DD-PBE0 on HSE06 geometries run on tetragonal GeO2, Cu(Ge) center, charge 0, spin 3/2, about Cs symmetry, nucleus: Ge with 6 O at 1.82 to 1.97 Å, 2.95 Å from the atom with the most spin finished: e²qQ/h of ⁷³Ge = 24.8 MHz, net unpaired spin inside the atomic Voronoi polyhedron = -0.008 electrons
HSE06 run on monoclinic Ga2O3, Ge(Ga)–Zn(Ga) center, charge +1, spin 1/2, on the Ga site with 4 O at a mean 1.84 Å and the Ga site with 4 O at a mean 1.84 Å, about C1 symmetry, nucleus: Ge with 4 O at 1.74 to 1.78 Å, part of the defect, 4.73 Å from the atom with the most spin finished: e²qQ/h of ⁷³Ge = -19.3 MHz, quadrupolar asymmetry parameter ηQ = 0.21, net unpaired spin inside the atomic Voronoi polyhedron = 0.000 electrons
DD-PBE0 on HSE06 geometries run on α-quartz SiO2, Ge(Si)–Sn(Si) center, charge -1, spin 1/2, about C1 symmetry, nucleus: Ge with 4 O at 1.71 to 1.75 Å, part of the defect, 3.0 Å from the atom with the most spin (remark: a lower, rearranged state exists) finished: e²qQ/h of ⁷³Ge = 41.5 MHz, net unpaired spin inside the atomic Voronoi polyhedron = 0.013 electrons
PBEsol on HSE06 geometries run on β-Si3N4, Ge(Si)–Ge(Si) center, charge -1, spin 1/2, about C1 symmetry, nucleus: Ge with 4 N at 1.81 to 1.83 Å, part of the defect, 3.2 Å from the atom with the most spin (remark: this charge is never the stable one) finished: e²qQ/h of ⁷³Ge = 17.9 MHz, net unpaired spin inside the atomic Voronoi polyhedron = 0.004 electrons
PBEsol on HSE06 geometries run on sapphire (Al2O3), Cl(O)–Ge(Al) center, charge -1, spin 1/2, about C1 symmetry, nucleus: Ge with 3 O at 2.01 to 2.10 Å and 1 Cl at 2.65 Å, part of the defect and with the most spin finished: e²qQ/h of ⁷³Ge = 136 MHz, net unpaired spin inside the atomic Voronoi polyhedron = 0.502 electrons
PBEsol on HSE06 geometries run on cubic diamond (C), Ge(C)–O(C) center, charge -1, spin 1/2, about C1 symmetry, nucleus: Ge with 1 O at 1.71 Å and 4 C at 1.81 to 2.24 Å, part of the defect, 2.57 Å from the atom with the most spin finished: e²qQ/h of ⁷³Ge = -38.1 MHz, net unpaired spin inside the atomic Voronoi polyhedron = 0.006 electrons